VSnS₃Se (#11), -0.75% uniaxial strain along [001] | PBE+D3(BJ) | distance from tin to the furthest atom in its first coordination sphere: 2.714 Å | average transverse strain: 0.127 %
Hf₂WSiO₈ (#119) | PET-OMat-S (machine-learned potential) | lowest optical phonon frequency at Γ (imaginary shown as negative): -90.18 cm-1